First-principles data

Q: What does HSE06 on r2SCAN geometries give for a Ga atom (neighbours O at 1.83, 1.85, 1.88 and 1.91 Å; nearest metal Ga at 2.90 Å; 1.93 Å from the defect) at an O vacancy (charge +2; the missing O was bonded to 2 Ga and 1 Zn; nearest metals Zn at 1.9 Å, Ga at 1.9 Å, Ga at 3.0 Å, Zn at 3.3 Å and Ga at 3.5 Å) in amorphous Ga-Zn oxide (Ga:Zn = 2:1) (remark: such values missed their lab check; a learned potential made the glass)?
A: The C_Q (e²qQ/h) of ⁷¹Ga is 19.1 MHz and the asymmetry ηQ of the quadrupole coupling tensor is 0.22.

Task: estimate the HSE06 on r2SCAN geometries result for a Ga atom (bonded to 4 O; 3.66 Å from the defect) at an O vacancy (charge +2; the missing O was bonded to 3 Ga; nearest metals Ga at 2.2 Å, Ga at 2.5 Å, Ga at 2.5 Å, Ga at 3.0 Å and Ga at 3.6 Å) in non-crystalline Ga₂O₃ (remark: such values missed their lab check; a learned potential made the glass; the sign means little, as η is near 1).
Answer: C_Q (e²qQ/h) of ⁷¹Ga -16.4 MHz